crystal  symmetry  case  theory  remark  result
alpha-quartz SiO2  P3221  C on O's site next to interstitial Cu, charge +1, spin 1, about C1 symmetry, nucleus: Cu with 1 C at 1.90 Å and 3 O at 2.05 to 2.11 Å, part of the defect, 1.9 Å from the atom with the most spin  PBEsol on HSE06 geometries  transition-metal guests' couplings missed their lab check; the ground state is unsure; much of the isotropic part may be the PAW potential's error; the orbital term is left out, and may be large  isotropic ⁶³Cu hyperfine coupling a 336 MHz
bare Mo(110) slab  -  MoCl5 adsorbed, slab cell with a surface area of 1.12 nm²  transition-state theory on r2SCAN+rVV10  a lower, reacted state exists  Arrhenius activation energy of molecular desorption (250 °C) 6.68 eV; log10 of the prefactor of molecular desorption in s⁻¹ (250 °C) 17.7; log10 of the rate constant of molecular desorption in s⁻¹ (150 °C) -61.8; log10 of the rate constant of molecular desorption in s⁻¹ (250 °C) -46.6; log10 of the rate constant of molecular desorption in s⁻¹ (350 °C) -36.3; log10 of the rate constant of molecular desorption in s⁻¹ (450 °C) -28.9
perovskite-phase SrTiO₃ with 2 lanthanum substituted for strontium and 1 strontium vacancy for every 4 formula units  -  lowest arrangement found, stress-free, space group Amm2, pseudocubic axes a ≤ b ≤ c, single domain at 0 K and fixed strain  PBEsol  the same calculation in r2SCAN+rVV10 missed its lab check; the cell is polar, so this may be a frozen ferroelectric's response; omits the quantum motion that keeps real SrTiO3 non-polar  permittivity between fields of ±1 MV/cm (along a) 192; polarization induced by 1 MV/cm (along a) 16.88 μC/cm²; energy density stored at 1 MV/cm (along a) 6.61 J/cm³
second transition state in the aqueous cleavage of the Si-H bond of SiH(SiH3)2-H (a cluster model of silicon) by OH⁻  -  4 further explicit waters, etchant at 1 mol/L, associative path; at this point: Si-H breaks  ωB97M-V/SMD//B3LYP-D4  -  Si-H Wiberg bond order (bond to the leaving group) 0.15; intrinsic atomic orbital charge on the central Si 0.66 e; intrinsic atomic orbital charge on the leaving H -0.43 e
rutile TiO2 with 2 Sc for Ti and 1 O vacancy in 8 formula units  -  lowest arrangement found, (101) film clamped to the lattice of MoO2, space group P1  r2SCAN+rVV10  not checked against measurements  mean bond length of Ti 1.921 Å; shortest bond of Ti 1.752 Å; effective coordination number of Ti 5.1; largest displacement of Ti from its ideal site 0.44 Å; mean bond length of Sc 2.117 Å; shortest bond of Sc 2.065 Å
monoclinic (P21/c) ZrO2 with Lu on 6.25% of the cation sites and Ta on 6.25% of the cation sites  -  stress-free, one quasi-random Zr28Lu2Ta2O64 cell  r2SCAN  -  mean static permittivity (at fixed strain) 20.3; lowest principal static permittivity (at fixed strain) 16.6; middle principal static permittivity (at fixed strain) 21.4; highest principal static permittivity (at fixed strain) 23.1
individual Pt atom on the (111) surface of Pd  -  -  transition-state theory on PBEsol  the same calculation in r2SCAN+rVV10 missed its lab check on barriers  rate per path of hopping in the easiest direction (25 °C) 2e+09 s⁻¹; rate per path of hopping in the easiest direction (100 °C) 8e+09 s⁻¹; rate per path of hopping in the easiest direction (250 °C) 3.8e+10 s⁻¹; rate per path of hopping in the easiest direction (400 °C) 9e+10 s⁻¹
dissociation of SnH(SiH₃) into Sn(SiH₃) and H in the gas phase  -  -  ωB97M-V//ωB97X-D3(BJ)  not checked against measurements  bond dissociation energy at 0 K 2.56 eV
gas-phase reaction IrCl(CO)2 → IrCl(CO) + CO  -  -  a collision-limit estimate on r2SCAN-D4//PBE0-D3(BJ)  not checked against measurements; spin-orbit coupling is treated only roughly  log10 of an upper bound on the high-pressure rate constant in s⁻¹ (200 °C) -14.0; log10 of an upper bound on the high-pressure rate constant in s⁻¹ (300 °C) -8.5; log10 of an upper bound on the high-pressure rate constant in s⁻¹ (400 °C) -4.6
a 2-atom In cluster on Ru(0001), with a quarter layer of O in hcp hollows (2×2)  -  lowest flat-lying form  r2SCAN+rVV10  the slab's magnetism may be an artefact  shortest In-In distance within the cluster 3.14 Å; shortest distance to a surface Ru atom 2.73 Å; net Bader charge on the cluster 0.88 e; net Hirshfeld spin moment on the cluster 0.0 μB; adhesion energy against the free cluster frozen in this shape (positive if bound) 5.04 eV
an isolated pair of neutral Sb and La atoms  -  lowest electronic state found, spin-unrestricted  scalar-relativistic Hartree-Fock  unlike r2SCAN's  net number of unpaired spins (0.6 Å apart) 4; net number of unpaired spins (0.8 Å apart) 6; net number of unpaired spins (2.2 Å apart) 2; net number of unpaired spins (2.4 Å apart) 2
InGaZnO₄ (amorphous, low density, 5.53 g/cm³)  -  In atom (bonded to 5 O; 2.81 Å from the defect) at an O vacancy holding one H (charge -1; as H on metal; the missing O was bonded to 3 In and 1 Ga; nearest metals Zn at 1.4 Å, In at 1.8 Å, In at 2.3 Å, Ga at 3.0 Å and Ga at 3.5 Å)  r2SCAN  such values missed their lab check, which had only other elements; a learned potential made the glass; metals trap two of the electrons, and in HSE06 such forms are almost never as stable as charge +1; includes a lasting rearrangement of the glass; the sign means little, as η is near 1  quadrupole coupling C_Q of ¹¹⁵In -194 MHz; field-gradient asymmetry η 0.96
anatase TiO₂ co-doped with 1 Y on Ti and 1 Cl on O sites per 16 formula units  -  lowest arrangement found, stress-free, space group Pm, the ideal anatase cell's axes a ≤ b, single domain at 0 K and fixed strain  PBEsol  the same calculation in r2SCAN+rVV10 missed its lab check; the cell is polar, so this may be a frozen ferroelectric's response  permittivity between fields of ±1 MV/cm (along b) 79.1; polarization induced by 1 MV/cm (along b) 6.91 μC/cm²; energy density stored at 1 MV/cm (along b) 3.21 J/cm³
wurtzite AlN with Li on 8.33% of the cation sites and Hf on 16.7% of the cation sites  -  stress-free, one quasi-random Al36Hf8Li4N48 cell, single domain  PBEsol  not checked against measurements  piezoelectric constant e33 2.50 C/m²; piezoelectric constant e31 -0.65 C/m²; piezoelectric constant e15 -0.40 C/m²; piezoelectric constant e31,f of a clamped film -2.05 C/m²
a single W adatom on monolayer 1T-HfS2  -  -  r2SCAN+rVV10  -  distance to the nearest S atom (at the easiest hop's saddle) 2.31 Å; height above the clean surface's outermost atom (at the easiest hop's saddle) -0.01 Å; Bader charge (at the easiest hop's saddle) 0.62 e; magnitude of its Hirshfeld spin moment (at the easiest hop's saddle) 0.00 μB
layered hexagonal ZnO alloyed with Mg (16.7% of the cation sublattice), flat layers imposed  -  in-plane cell vectors of the wurtzite phase's (0001) plane scaled by -3% biaxial strain, one special quasi-random Zn₄₀Mg₈O₄₈ cell  r2SCAN+rVV10  not checked against measurements  lattice constant a 3.135 Å; lattice constant c 5.439 Å